Simulation summary

1. intermetallic Pd₄PtBi₂ (#12): r2SCAN 4d-projected local density of states at the Fermi level per eV per palladium atom 0.28, 5d-projected local density of states at the Fermi level per eV per platinum atom 0.34, 6s-projected local density of states at the Fermi level per eV per bismuth atom 0.069, 6p-projected local density of states at the Fermi level per eV per bismuth atom 0.39
2. chalcopyrite GaSb₀.₅As₀.₅: r2SCAN+rVV10 distance to the convex hull 16 meV per atom, E_coh per atom 3.29 eV atom⁻¹, density 5.51 g/cm3, formation energy E_f calculated with spin–orbit coupling (SOC) -0.307 eV atom⁻¹
3. mückeite (BiCuNiS₃): r2SCAN elastic constant C44 18.9 GPa, elastic constant C55 36.2 GPa, elastic constant C66 35.0 GPa
4. ScNi4Ag (F-43m): r2SCAN bare Drude plasma energy 3.24 eV, position of the lowest plasmon resonance 8.70 eV, negative of the ratio of the real to the imaginary part of the permittivity at 633 nm 0.57, absorptance averaged over the solar spectrum in the opaque limit 36 %, T_vis of a 10 nm film 26 %, mean imaginary part of the interband dielectric function from 800 to 2500 nm 55
5. Rb₂NaVOF₅ (#107): r2SCAN+U μ_0M_s 0.078 T
6. C₂₈H₂₂N₄O₂ (#2): r2SCAN+rVV10 shifted to the HSE06 gap refractive index n (λ → ∞) 1.87, ε∞ 3.51, real part of the complex refractive index at 589 nm 1.97, long-wavelength Δn 0.374, optical anisotropy Δn (589 nm) 0.499, Abbe no. 11
7. HfZr2Rh2CuAl3 (Amm2): r2SCAN heat of formation -0.77 eV atom⁻¹
8. barium strontium fluoride (Ba₂SrF₈) (#12): r2SCAN distance to the convex hull 33 meV per atom, E_coh per atom 4.59 eV atom⁻¹, density 4.96 g/cm3
9. potassium copper plutonium selenide (KCuPuSe₃) (#63): HSE06 calculated band-gap energy 0.98 eV
10. magnesium palladium silicide (Mg₂Pd₃Si) (#166): r2SCAN minimum palladium–silicon bond distance d_min 2.45 Å, minimum magnesium–palladium bond distance d_min 2.80 Å
11. lithium tantalum chloride (LiTaCl₆) (#162): r2SCAN+rVV10 calculated minimum direct band gap with spin-orbit coupling 2.87 eV
12. ordered Ba₀.₅Ca₀.₅Sn₃ (#187): r2SCAN R(450 nm) 65 %, R(550 nm) 65 %, R(633 nm) 67 %, R(650 nm) 67 %